First-principles data

the reaction Rh(acac)(cod)* → Rh(cod)* + acac* on Rh(111) precovered with 15.9 Zn per nm² (1.57 nm² cell, acac: acetylacetonate, cod: 1,5-cyclooctadiene) was studied in rev-vdW-DF2 (remark: this method missed its lab check on clean surfaces' barriers; it binds differently on the clean surface; the clean surface's value is doubtful), where its energy of the transition state less that on the clean surface, both relative to the gas equals 1.79 eV.
Within B3LYP-D4/C-PCM with no outer waters, [Ti(SO<sub>4</sub>)(H<sub>2</sub>O)<sub>5</sub>]⁺(aq) (octahedral, doublet, ligand bound by 1 sulfuryl O; ligand, in any protonation state: sulfate) is found to have a highest harmonic wavenumber of 3816 cm-1.